iron germanide (Fe₁₃Ge₂) in C2/m, (001) slab by r2SCAN => specific surface energy 2.16 J m⁻²